SiPS (space group Pnma); r2SCAN; formation energy: -0.39 eV per atom
B₅Co₃Ru (space group No. 63); r2SCAN; volume: 7.9 Å³ per atom